{"formula": "intermetallic ThAuIn", "sg": "P6̄2m, hexagonal", "xc": "DFT-r2SCAN", "formation energy [eV per atom]": -0.7}